{"compound": "amorphous In-Zn oxide (In:Zn = 1:1)", "system": "O atom (bonded to 3 In; 3.63 Å from the defect) at an O vacancy (charge +2; the missing O was bonded to 3 In and 1 Zn; nearest metals Zn at 1.8 Å, In at 2.5 Å, In at 2.7 Å, In at 2.7 Å and Zn at 3.0 Å)", "method": "r²SCAN", "remark": "such values missed their lab check; a learned potential made the glass; includes a lasting rearrangement of the glass", "¹⁷O quadrupolar coupling constant C_Q [MHz]": 5.87, "EFG asymmetry parameter η": 0.19}
{"compound": "a single Sn adatom on Ru(0001)", "method": "r2SCAN+rVV10", "remark": "this method missed its lab check on metal adatoms", "adatom adsorption energy, E_ads = E(slab+atom) − E(slab) − E(atom) [eV]": -4.707}
{"compound": "Cu atom dissolved interstitially in amorphous WO3", "system": "defect charge +2, E_F at mid-gap, mean over cells (lowest-energy site in each)", "method": "PBEsol on r2SCAN geometries", "remark": "not checked against measurements; a learned potential made the glass; the glass settled further in some cells", "solution energy relative to bulk Cu [eV]": -1.07}
{"compound": "a-Ga-Zn-O (cation ratio Ga:Zn = 1:1)", "system": "O atom (neighbours Ga at 1.84 Å (which has 4 O), Zn at 1.99 Å (3 O), Ga at 2.17 Å (5 O), Zn at 2.24 Å (3 O); 2.89 Å from the defect) at an O vacancy holding one H (charge -1; as H on metal; the missing O was bonded to 1 Ga and 2 Zn; nearest metals Ga at 1.7 Å, Zn at 2.0 Å, Zn at 2.3 Å, Zn at 2.8 Å and Ga at 3.6 Å)", "method": "r²SCAN", "remark": "not checked against measurements; a learned potential made the glass; it may ionize in a larger cell; metals trap two of the electrons; without the cell's charged background, about 0.2 eV higher per unit of positive charge; with the core hole its sign may differ", "initial-state O 1s binding energy relative to the average for oxygen in the defect-free film [eV]": 0.20, "initial-state O 1s core-level binding energy shift relative to the same atom in the defect-free structure [eV]": 0.61}
{"compound": "Si28B24N54C8H10 model of amorphous SiBCN with 8 at.% hydrogen", "system": "reaction B-C + HBr → B-Br + H-C of one molecule with one B-C bond, at one 1.57 Å bond picked as typical, with the attacked B bonded to 2 N and 1 C, and the leaving C to 2 B and 2 Si at angles of 108°, 113° and 114° to the bond, before the molecule comes", "method": "r2SCAN+rVV10", "remark": "the glass is a bond-switching model", "net Bader charge of the boron atom under attack [e]": 2.14, "net Bader charge on the departing C [e]": -2.72}
{"compound": "C-type Sc2O3", "system": "fluorine–zirconium defect pair (F_O–Zr_Sc), lowest-energy configuration for each charge state", "method": "HSE", "remark": "not checked against measurements", "minimum principal component of the elastic dipole tensor for q = 0 (positive = expansive) [eV]": 6.3, "intermediate eigenvalue of the elastic dipole tensor in charge state 0 (positive for lattice expansion) [eV]": 8.7, "P_1 in the 0 charge state (elastic dipole principal values ordered P_1 ≥ P_2 ≥ P_3, positive for dilatation of the crystal) [eV]": 9.8}
{"compound": "intermediate in the aqueous oxidation of the Si-Si bond of Si(OH)3-Si(SiH3)2GeH3 (a cluster model of SiGe) by HO2⁻", "system": "3 further explicit waters, etchant at 1 mol/L, multistep oxidation; at this point: adduct", "method": "ωB97M-V/SMD//B3LYP-D4", "Wiberg bond order (WBO) of the silicon–silicon bond to the leaving group": 0.77, "IAO net charge q(Si) of the central atom [e]": 1.58, "leaving-silicon IAO charge [e]": -0.24}
{"compound": "reaction Al(CH3)2Cl* → Al(CH3)2* + Cl* on Al-terminated Al3Ti(110) precovered with 3.6 CH3CH(CH3)O per nm²", "system": "lateral cell area: 1.4 nm²", "method": "rev-vdW-DF2", "remark": "this method missed its lab check on clean surfaces' barriers; the layer rearranges into a higher form than its reference, and a lower one may exist; an adsorbed state may be short-lived; the saddle has no imaginary mode on a rigid slab", "E_TS − E_IS, with the adsorbed reactant as initial state [eV]": 0.50}
{"compound": "P4mm PbZr0.5Ti0.5O3(001) slab between two SrO-terminated SrVO3(001) electrodes held at the same potential", "system": "t = 17 cation planes, (Zr,Ti)O2 at both ends, ordered alloy, cubic perovskite SrVO3 electrode adopting the film lattice, abrupt interfaces, monodomain", "method": "PBEsol with a finer k-mesh on r2SCAN+rVV10 geometries", "remark": "the same calculation in r2SCAN+rVV10 missed its lab check; sensitive to spin; carriers spilled into the film in r2SCAN+rVV10, so barriers and fields reflect a pinned band edge, not the interface; includes any change in the interface's bonding", "Δφ_Bn on switching P from pointing toward the electrode to pointing away from it [eV]": 1.64}
{"compound": "NbSi2", "space_group": "P6222", "system": "P migration by the interstitial mechanism, on the way P takes a site of Si and pushes that atom out, at the highest saddle for diffusion along [001], P next to 4 Si and 5 Nb, host Si displaced off the lattice sites", "method": "r²SCAN", "q_Bader(P) [e]": -1.20, "Bader atomic volume of phosphorus [Å³]": 16.3}
{"compound": "Pca2₁ ZrO2 with La on 6.25% and Nb on 6.25% of the cation sites", "system": "in-plane lattice fixed to the polar phase's (001) plane at +2% biaxial strain, most stable orientation of this phase, one Zr28La2Nb2O64 special quasirandom structure", "method": "HSE06 on r2SCAN+rVV10 geometries", "remark": "not checked against measurements", "energy relative to the polar o-phase (Pca2_1) film [meV per formula unit]": -10.6}
{"compound": "the reaction CoCp(CO)2* + O* → Co(cyclo[CCHCHCHCH])(CO)2* + OH* on Co(0001)", "method": "harmonic transition-state theory on optB88-vdW//rev-vdW-DF2", "remark": "the same calculation in rev-vdW-DF2 missed its lab check on barriers; a ligand is bound by another atom than usual; an adsorbate's ring lies on the surface, and has nearly left its metal", "base-10 logarithm of the per-site reverse rate constant in s⁻¹ at 300 °C and unit coverages": 4.2}
{"compound": "a-InGaZnO4 obtained at a quenching rate of 3 K ps⁻¹", "system": "O atom (bonded to 2 In and 1 Zn at 1.94 to 2.11 Å), melt-quench model no. 6, without defects", "method": "r2SCAN with semicore states", "remark": "such values missed their lab check; a learned potential made the glass", "¹⁷O quadrupolar coupling constant C_Q [MHz]": 5.44}
{"compound": "monoclinic HfO2", "system": "yttrium–hydrogen defect pair (Y_Hf–H_i), spin-polarized, total moment 0 μB at charge state 0 and 1 μB at charge state -1", "method": "r²SCAN", "remark": "one charge is never the lowest (negative U); one charge would lose its carrier to a band; the host also self-traps holes; such energies were too low in their lab check", "E_em for hole capture at q = -1 (vertical, if radiative) [eV]": 3.90}
{"compound": "GaN(10-10) fully covered with Ga–NH2 and N–H groups (one adsorbate per top-layer Ga or N)", "system": "band of the symmetric Si-C stretch of CH3 bonded to Si (one mode per cell) at the reacting site after the step N-H* + SiMe3(NMe2) → N-SiMe3* + HNMe2, A_cell = 1.0 nm²", "method": "GGA-PBEsol", "remark": "another conformer than in r2SCAN+rVV10; the product may have lower forms", "ν̃_harm [1/cm]": 615}
{"compound": "bare Rh(111) surface", "system": "ordered monolayer of the phosphonic acid C10H6F17O3P (R-PO(OH)2 → RPO3* + H2, R = 1H,1H,2H,2H-perfluorodecyl), molecular coverage 2.3 nm⁻², 1 per periodic cell", "method": "rev-vdW-DF2", "total number of gauche linkages in the tails [per cell]": 0, "mean count of surface attachment bonds [per molecule]": 3, "bond length ⟨r(O_mol–Rh_surf)⟩ [Å]": 2.06}